Computed values

With DFT-HSE06, we obtain for Cs2MnRhS4 in C2/c a calculated band gap of 0.8 eV. Calculations on Cs2RbCdF5 in Immm with DFT-r2SCAN yield a hole mass (along a) of 0.68 m_e. With r2SCAN+U shifted to the HSE06 gap, we obtain for Li2WSi2O7 in P-1, triclinic a refractive index at long wavelengths of 1.80, an electronic permittivity of 3.25, a refractive index at 589 nm of 1.83, a birefringence at long wavelengths of 0.070, a birefringence at 589 nm of 0.079 and an onset of direct absorption at 1 per μm of 3.54 eV. Calculations on Zr3Bi in P4/mmm, tetragonal with DFT-r2SCAN yield a formation energy of -0.2 eV/atom. Calculations on NaTaN2 in R-3m, rhombohedral with DFT-r2SCAN yield an electrons per atom (filled shells, Ta 5d) of 2.6, a band centre from the valence band top (filled shells, Ta 5d) of -3.90 eV, an electrons per atom (filled shells, N 2p) of 4.3 and a band centre from the valence band top (filled shells, N 2p) of -2.74 eV. Calculations on C4H2ClN3O2 in Pna21, orthorhombic with r2SCAN+rVV10 yield a calculated least direct gap of 2.86 eV. With r2SCAN+rVV10, we obtain for C3H14N2O11S2U in P2/c, monoclinic a field gradient Vzz (S) of -2.03 ×10²¹ V/m², a field gradient's asymmetry (S) of 0.74, a quadrupole coupling size (S) of 3.41 MHz and a highest NQR line (S) of 1.86 MHz. Calculations on Sr3LaPt2 in C2/m, monoclinic with DFT-r2SCAN yield a plasma frequency of 2.09 eV, a rms Fermi velocity of 3.26 ×10⁵ m/s, a resistivity times mean free path of 39.1 ×10⁻¹⁶ Ω m², a lowest plasma frequency of 1.98 eV, a highest plasma frequency of 2.24 eV and a resistivity times mean free path along best axis of 34.2 ×10⁻¹⁶ Ω m². Calculations on ZrPd2In2 in Pmmn, orthorhombic with DFT-r2SCAN yield an electrons per atom (filled shells, Zr 4d) of 2.8, a band centre from the Fermi level (filled shells, Zr 4d) of -2.35 eV, an electrons per atom (filled shells, Pd 4d) of 9.2, a band centre from the Fermi level (filled shells, Pd 4d) of -3.56 eV, an electrons per atom (filled shells, In 5s) of 1.1 and a band centre from the Fermi level (filled shells, In 5s) of -5.81 eV. Calculations on MgCdTe2 in P3m1 with r2SCAN shifted to the HSE06 gap+SOC yield a calculated onset above band gap of 0.17 eV, an onset of direct absorption at 10 per μm of 2.57 eV, a direct absorption at 589 nm of 2.7 per μm and an efficiency of an ideal solar cell 0.5 μm thick by direct absorption of 24.5 %. Calculations on LiYbAs in Pnma with DFT-r2SCAN yield an elastic constant (C11) of 107 GPa, an elastic constant (C12) of 27.6 GPa, an elastic constant (C13) of 16.9 GPa, an elastic constant (C22) of 115 GPa, an elastic constant (C23) of 43.4 GPa and an elastic constant (C33) of 56.1 GPa. With r2SCAN+rVV10, we obtain for Rb2PbUTe4 in P2/m an electrons per atom (filled shells, U 5f) of 2.9, a band centre from the valence band top (filled shells, U 5f) of -0.71 eV, an electrons per atom (filled shells, Te 5s) of 1.7, a band centre from the valence band top (filled shells, Te 5s) of -10.34 eV, an electrons per atom (filled shells, Te 5p) of 4.6 and a band centre from the valence band top (filled shells, Te 5p) of -1.84 eV. Calculations on Ca4InGa in C2/c, monoclinic with DFT-r2SCAN yield a resistivity times mean free path along worst axis of 97.4 ×10⁻¹⁶ Ω m² and a spin polarisation of current of -9 %. With DFT-r2SCAN, we obtain for TiMoAs in P-62m, hexagonal (remark: metallic, and in good metals electrons carry most of the heat) a bulk over shear modulus of 2.14, a longitudinal sound speed of 6.39 km/s, a transverse sound speed of 3.43 km/s, a mean sound speed of 3.83 km/s, a Debye temperature of 457 K and a minimum lattice thermal conductivity of 1.2 W/(m K). With DFT-r2SCAN, we obtain for BaYIn2 in P4/mmm, tetragonal an interband ε2 (3 eV) of 9.0 and an interband ε2 (5 eV) of 5.1. Calculations on Cs3Bi2Br6Cl3 in P-3m1, trigonal with DFT-HSE06 yield a calculated band gap of 3.3 eV. With r2SCAN+rVV10 shifted to the HSE06 gap, we obtain for H10B2N2 in Pc, monoclinic an onset of direct absorption at 1 per μm of 7.81 eV, a calculated onset above band gap of 0.31 eV, an onset of direct absorption at 10 per μm of 7.99 eV, a direct absorption at 589 nm of 0.00 per μm and an efficiency of an ideal solar cell 0.5 μm thick by direct absorption of 0.0 %. With DFT-r2SCAN, we obtain for YFeCo2 in R-3m a calculated band gap of 0.0 eV. With r2SCAN shifted to the HSE06 gap, we obtain for BaLa4Ti4O15 in P3c1 a refractive index at long wavelengths of 2.21, an electronic permittivity of 4.87, a refractive index at 589 nm of 2.27, a birefringence at long wavelengths of 0.117, a birefringence at 589 nm of 0.127 and a Abbe number of 27. Calculations on Ba2MnAs2 in Ibam, orthorhombic with r2SCAN+rVV10 yield an elastic constant (C44) of 14.7 GPa, an elastic constant (C55) of 22.5 GPa and an elastic constant (C66) of 16.7 GPa. Calculations on Ca3Mg12Rh4 in P63/mmc, hexagonal with DFT-r2SCAN yield a volume of 21 Å³/atom. Calculations on CaUO3 in Pmma with r2SCAN+U yield a sizes of spin moments (with spin-orbit coupling, U) of 1.42 μB. Calculations on Sr3PoO6 in P21/c, monoclinic with DFT-r2SCAN yield a mean Bader basin volume (Sr) of 17.0 Å³, a mean Bader basin volume (Po) of 11.6 Å³ and a mean Bader basin volume (O) of 15.8 Å³. With r2SCAN+rVV10, we obtain for Ba2Pd4SnBi3 in P-4m2 a nearest neighbours (Pd–Bi) of 2.76 Å, a nearest neighbours (Pd–Sn) of 2.76 Å and a nearest neighbours (Ba–Pd) of 3.60 Å. With r2SCAN+rVV10, we obtain for K3HoBr6 in P21/c, monoclinic a nearest neighbours (Ho–Br) of 2.77 Å and a nearest neighbours (K–Br) of 3.17 Å. Calculations on FeRh4Ge2 in R-3m, rhombohedral with DFT-r2SCAN yield a bulk modulus of 204 GPa. With DFT-r2SCAN, we obtain for Y4NiZn in F-43m, cubic a states at the Fermi level of 0.84 per eV per atom. With DFT-r2SCAN, we obtain for Sc3Mg3Pt2Au in P-62m a permittivity at 633 nm (ε1) of -10 and a permittivity at 633 nm (ε2) of 22. Calculations on Rb2KCuO2 in Pnnm with DFT-r2SCAN yield an electrons per atom (filled shells, Rb 4p) of 5.9, a band centre from the valence band top (filled shells, Rb 4p) of -11.61 eV, an electrons per atom (filled shells, K 3p) of 5.9, a band centre from the valence band top (filled shells, K 3p) of -14.51 eV, an electrons per atom (filled shells, Cu 3d) of 9.5 and a band centre from the valence band top (filled shells, Cu 3d) of -1.69 eV. With r2SCAN+rVV10, we obtain for Ba2Ag3ZnBi4 in P-4m2, tetragonal a quadrupole coupling size (Zn) of 2.71 MHz and a highest NQR line (Zn) of 0.814 MHz. Calculations on KLiPuBr6 in P-31c with r2SCAN+rVV10 yield a sizes of spin moments (with spin-orbit coupling, Pu) of 3.81 μB and a net spin moment (with spin-orbit coupling) of 3.86 μB per formula unit. With DFT-HSE06, we obtain for CePuCl6 in P-6, hexagonal a sizes of the largest moments within atomic spheres (Pu) of 4.80 μB and a sizes of the largest moments within atomic spheres (Ce) of 0.99 μB.